DFT results

Crystal	System	Functional	Remark	Segregation energy of indium relative to the middle of the film, negative if favourable [eV per In]
free-standing (001) slab of monoclinic (P21/c) ZrO2 with 6 cation layers	2×1 cell, bare, doped with 2 In for Zr and 1 O vacancy per 54 Å² cell, dopants in the second cation layer	LDA on r2SCAN+rVV10 geometries	the same calculation in r2SCAN+rVV10 missed its lab check; the doped film is only metastable with the dopants in the middle	-0.144